{"compound": "Mo-site-doped 2H-MoTe₂ (P63/mmc) with an atomic ratio Ti/(Mo + Ti) of 4.17% (5.4×10²⁰ cm⁻³)", "system": "bulk layered host, neutral dopants in periodic supercell geometry, lattice held at undoped r2SCAN+rVV10 values, site sym. mm2, w/o SOC", "method": "TASK on r2SCAN+rVV10 geometries", "remark": "not checked against measurements; another form is close in energy, and other methods may prefer it", "shift on doping of the fourth-lowest level into which the conduction band edge splits (majority spin) [eV]": 0.071, "spectral weight of the fourth-lowest level into which the conduction band edge splits (majority spin) [%]": 11}
{"compound": "2H-MoS2 (P63/mmc) with Fe on 4.17% of the Mo sites (7.7×10²⁰ cm⁻³)", "system": "bulk layered crystal, periodic array of neutral dopants, at the undoped r2SCAN+rVV10 lattice, site symmetry mm2, no spin-orbit coupling", "method": "TASK on r2SCAN+rVV10 geometries", "remark": "not checked against measurements; another form is close in energy, and other methods may prefer it", "shift on doping of the fourth-lowest level into which the conduction band edge splits (minority spin) [eV]": 0.215, "spectral weight of the fourth-lowest level into which the conduction band edge splits (minority spin) [%]": 14}